Calculated properties

Within LDA, a sheet of V2PAsS6 (Cm) (1 layer) (remark: doubtful) is found to have an E_vac − E_F of 5.05 eV.